| Crystal | Space group | Functional | Net magnetic moment [μB per atom] |
|---|---|---|---|
| AgIn$_{5}$Po$_{8}$ | P$\bar{4}$2m, No. 111 | r²SCAN+rVV10 | 0.00 |
| Eu(OH)$_{2}$ | Pnma, No. 62 | PBE | 1.39 |
| VClF | I4$_{1}$md, No. 109 | r²SCAN+U | 0.00 |
| TaCrCo$_{2}$As$_{2}$ | I$\bar{4}$2d, No. 122 | PBE | 0.50 |